DFT results

With transition-state theory on ωB97M-V//r²SCAN+rVV10, we obtain for the reaction [C2H5O]* + Ru(tmm)(CO)3 → [C2H5O]Ru(tmm)(CO)2* + CO (Ru(tmm)(CO)3 = tricarbonyl(trimethylenemethane)ruthenium) at a full inhibitor layer of ethanol (bound by EtOH + OH* → C2H5O* + H2O; 4.1 per nm²) on amorphous TiO2 surface with an OH density of 4.1 nm⁻² (1.46 nm² supercell, gas pressure 10 Pa) (remark: not checked against measurements; an unconfirmed saddle; one patch of a glass that a learned potential made; with estimated vibrations) an E_a(from adsorbed state, 250 °C) in the Arrhenius rate law of 1.54 eV, a log k (base 10, k in s⁻¹) for the surface reaction from the adsorbed state at 250 °C of -2.1, a log10 of the back-reaction rate constant in s⁻¹ at 250 °C of 8.4 and a log10 of the reactive sticking coefficient at 250 °C of -13.5.
Calculations on the reaction O-H* + HfCp(NMe2)3 → O-Hf(C5H5)(NMe2)2* + HNMe2 (HfCp(NMe2)3 = (cyclopentadienyl)tris(dimethylamido)hafnium) at a full inhibitor layer of bis(dimethylamino)dimethylsilane (bound by SiMe2(NMe2)2 + H* → SiC4H12N* + C2H7N; 1.7 per nm²) on amorphous HfO2 with 6.7 OH per nm² (1.19 nm² cell, gas at 10 Pa) with transition-state theory on optB88-vdW//r²SCAN+rVV10 (remark: not checked against measurements; one patch of a glass that a learned potential made; with estimated vibrations) yield an E_a(from adsorbed state, 250 °C) in the Arrhenius rate law of 1.97 eV, a log k (base 10, k in s⁻¹) for the surface reaction from the adsorbed state at 250 °C of -10.9 and a log10 of the reactive sticking coefficient at 250 °C of -21.4.
With transition-state theory on ωB97M-V//r²SCAN+rVV10, we obtain for the reaction Ru(tmm)(CO)3 → Ru(tmm)(CO)2* + CO (Ru(tmm)(CO)3 = tricarbonyl(trimethylenemethane)ruthenium) at a full inhibitor layer of bis(dimethylamino)dimethylsilane (bound by SiMe2(NMe2)2 + H* → SiC4H12N* + C2H7N; 2.3 per nm²), less one molecule per cell, on hydroxylated (-111) surface of monoclinic ZrO2, with 4.5 bridging OH groups per nm² (1.33 nm² supercell, gas pressure 10 Pa) (remark: not checked against measurements; an unconfirmed saddle; with estimated vibrations) an E_a(from adsorbed state, 250 °C) in the Arrhenius rate law of 1.56 eV, a log k (base 10, k in s⁻¹) for the surface reaction from the adsorbed state at 250 °C of -2.0, a log10 of the back-reaction rate constant in s⁻¹ at 250 °C of 7.3 and a log10 of the reactive sticking coefficient at 250 °C of -9.1.
With transition-state theory on rev-vdW-DF2//r²SCAN+rVV10, we obtain for the reaction OH* + AcOH → OAc* + H2O (AcOH = acetic acid) on amorphous Ta2O5 with 4.7 OH per nm² (1.27 nm² cell, gas at 10 Pa) (remark: this method missed its lab check on sticking probabilities; an approximate top, which may be no true saddle; one patch of a glass that a learned potential made; the slab has a lower form; with estimated vibrations) an E_a(from adsorbed state, 250 °C) in the Arrhenius rate law of 0.29 eV, a log k (base 10, k in s⁻¹) for the surface reaction from the adsorbed state at 250 °C of 9.7, a log10 of the back-reaction rate constant in s⁻¹ at 250 °C of 12.7 and a log10 of the reactive sticking coefficient at 250 °C of 0.0.
With transition-state theory on HSE06-D3(BJ)//r²SCAN+rVV10, we obtain for the reaction O-H* + Hf(NEtMe)4 → O-Hf(NEtMe)3* + HNEtMe (Hf(NEtMe)4 = tetrakis(ethylmethylamido)hafnium) at a full inhibitor layer of (dimethylamino)trimethylsilane (bound by SiMe3(NMe2) + H* → SiC3H9* + C2H7N; 2.8 per nm²), less one molecule per cell, on amorphous SiO2 with 4.1 OH per nm² (1.45 nm² cell, gas at 10 Pa) (remark: not checked against measurements; from a constrained structure, not a true saddle; one patch of a glass that a learned potential made; the slab has a lower form; with estimated vibrations) an E_a(from adsorbed state, 250 °C) in the Arrhenius rate law of 0.47 eV, a log k (base 10, k in s⁻¹) for the surface reaction from the adsorbed state at 250 °C of 4.2, a log10 of the back-reaction rate constant in s⁻¹ at 250 °C of -1.0 and a log10 of the reactive sticking coefficient at 250 °C of -8.5.
Calculations on the reaction Mo(CO)6 → Mo(CO)5* + CO* at a full inhibitor layer of hexafluoroacetylacetone (enol) (bound by Hhfac → C5HO2F6* + ½ H2; 2.0 per nm²) on clean W(110) surface (1.48 nm² supercell, gas pressure 10 Pa) with transition-state theory on r²SCAN+rVV10 (remark: not checked against measurements; from a constrained structure, not a true saddle; the inhibitors move aside, over an unknown barrier; the top may be a constrained point on the way into the layer; with estimated vibrations) yield an E_a(from adsorbed state, 250 °C) in the Arrhenius rate law of 0.54 eV, a log10(A / s⁻¹) for the reaction from the adsorbed state at 250 °C of 13.5, a log k (base 10, k in s⁻¹) for the surface reaction from the adsorbed state at 250 °C of 8.2, a log10 of the back-reaction rate constant in s⁻¹ at 250 °C of 2.5 and a log10 of the forward rate per site in s⁻¹ at 250 °C, ignoring the reverse reaction of 0.7.
With transition-state theory on optB88-vdW//r²SCAN+rVV10, we obtain for the reaction NH2* + BuSH → SBu* + NH3 (BuSH = butanethiol) on Si(100)(2×1) saturated with one NH2/H pair per dimer (all NH2 on one side of the row) (1.18 nm² supercell, gas pressure 10 Pa) (remark: r2SCAN+rVV10 missed its lab check on sticking probabilities) an E_a(from adsorbed state, 250 °C) in the Arrhenius rate law of 0.57 eV, a log k (base 10, k in s⁻¹) for the surface reaction from the adsorbed state at 250 °C of 4.7, a log10 of the back-reaction rate constant in s⁻¹ at 250 °C of 4.7 and a log10 of the reactive sticking coefficient at 250 °C of -6.5.
With transition-state theory on r²SCAN+rVV10, we obtain for the reaction [C4H7O]* + Ru(tmm)(CO)3 → [C4H7O]Ru(tmm)(CO)2* + CO (Ru(tmm)(CO)3 = tricarbonyl(trimethylenemethane)ruthenium) at a full inhibitor layer of butanal (bound by butanal → C4H7O* + ½ H2; 5.6 per nm²), less one molecule per cell, on TiN(100) (clean surface) (1.78 nm² supercell, gas pressure 10 Pa) (remark: not checked against measurements; from a constrained structure, not a true saddle; with estimated vibrations) an E_a(from adsorbed state, 250 °C) in the Arrhenius rate law of 2.26 eV, a log10(A / s⁻¹) for the reaction from the adsorbed state at 250 °C of 11.3, a log k (base 10, k in s⁻¹) for the surface reaction from the adsorbed state at 250 °C of -10.5 and a log10 of the reactive sticking coefficient at 250 °C of -23.5.
Calculations on the reaction O-H* + MoO2Br2 → O-MoO2Br* + HBr on amorphous Al2O3 surface with an OH density of 7.2 nm⁻² (1.11 nm² supercell, gas pressure 10 Pa) with transition-state theory on rev-vdW-DF2//r²SCAN+rVV10 (remark: this method missed its lab check on sticking probabilities; includes a surface proton's move; one patch of a glass that a learned potential made; other bonds change too; the slab has a lower form) yield an E_a(from adsorbed state, 250 °C) in the Arrhenius rate law of 0.53 eV and a log k (base 10, k in s⁻¹) for the surface reaction from the adsorbed state at 250 °C of 8.2.
With transition-state theory on r²SCAN+rVV10, we obtain for the reaction nPrCOOH → C4H7O* + O* + H* (in which further bonds part too; nPrCOOH = butanoic acid) on bare Mo(110) (1.12 nm² cell, gas at 10 Pa) (remark: this method missed its lab check on sticking probabilities) an E_a(from adsorbed state, 250 °C) in the Arrhenius rate law of 0.30 eV, a log10(A / s⁻¹) for the reaction from the adsorbed state at 250 °C of 12.6, a log k (base 10, k in s⁻¹) for the surface reaction from the adsorbed state at 250 °C of 9.6 and a log10 of the reactive sticking coefficient at 250 °C of 0.0.
Calculations on the reaction MeSH → SMe* + H* (by S-H scission, opening one of the surface's Si-N bonds; MeSH = methanethiol) on amorphous Si3N4 with surface densities of 4.3 NH2 and 4.3 NH per nm² (1.16 nm² supercell, gas pressure 10 Pa) with transition-state theory on HSE06-D3(BJ)//r²SCAN+rVV10 (remark: r2SCAN+rVV10 missed its lab check on sticking probabilities; its edge-sharing tetrahedra may be unusually reactive; one patch of a glass that a learned potential made; the slab has a lower form; with estimated vibrations) yield an E_a(from adsorbed state, 250 °C) in the Arrhenius rate law of 0.70 eV, a log k (base 10, k in s⁻¹) for the surface reaction from the adsorbed state at 250 °C of 6.4, a log10 of the back-reaction rate constant in s⁻¹ at 250 °C of 7.9 and a log10 of the forward rate per site in s⁻¹ at 250 °C, ignoring the reverse reaction of 0.7.
With transition-state theory on optB88-vdW//r²SCAN+rVV10, we obtain for the reaction RuO4 → RuO3* + O* at a full inhibitor layer of acetic acid (bound by AcOH → C2H3O2* + ½ H2; 6.7 per nm²), less one molecule per cell, on clean Cu(111) surface (1.48 nm² supercell, gas pressure 10 Pa) (remark: not checked against measurements; the inhibitors move aside, over an unknown barrier; with estimated vibrations) an E_a(from adsorbed state, 250 °C) in the Arrhenius rate law of 1.26 eV, a log k (base 10, k in s⁻¹) for the surface reaction from the adsorbed state at 250 °C of 1.0, a log10 of the back-reaction rate constant in s⁻¹ at 250 °C of 12.1 and a log10 of the forward rate per site in s⁻¹ at 250 °C, ignoring the reverse reaction of 1.0.